According to LAK, the (0 1 0) monoclinic Al₂Te₃ surface (space group Cc) (film 6.3 angstroms in thickness) has a conduction band minimum below the vacuum level of 3.9 eV. According to r2SCAN+rVV10, a sheet of CdAt2 (space group R-3m) (4 layers) has a conduction band minimum below the vacuum level of 4.0 eV. According to r2SCAN+D3(BJ)-ATM, substitutional Mg on the P site in a sheet of AgP₂VS₆ (sublattice concentration 1/4) (remark: not the ground state; doubtful) has a conduction band minimum below the vacuum level of 5.9 eV. According to WC, the (100) surface of InGa4P4Sb (space group Imm2) (6.0 Å film) has a conduction band minimum below the vacuum level of 4.7 eV. At the HSE06 level, a two-dimensional crystal of Mo₂WSe₆ shows a conduction band minimum below the vacuum level of 3.6 eV. At the PBEsol level, the (1 1 1) cubic PdRb₂F₆ surface (space group Fm3̄m) (film 19.8 angstroms in thickness) shows a conduction band minimum below the vacuum level of 4.6 eV. At the SCAN level, a (0 0 1)-oriented surface of marrite (PbAgAsS₃) (film 10.9 angstroms in thickness) shows a conduction band minimum below the vacuum level of 3.8 eV. At the r2SCAN level, the (010) surface of Ga2Al2PSb3 (space group Cm) (10.5 Å film) shows a conduction band minimum below the vacuum level of 4.2 eV.